First-principles data

Formula; Symmetry; Functional; Magnetization M [μB per atom]
Zr4RuP; P4/mcc, #124; r²SCAN; 0.00